First-principles data

We ran ωB97M-V//r2SCAN+rVV10 on HfCl4/α-quartz SiO2(0001) (9.7 F nm⁻²) (adsorbed as the whole molecule, 0.70 per square nanometre) (remark: not checked against measurements) and found that its adsorption energy (negative if bound) is -0.47 eV.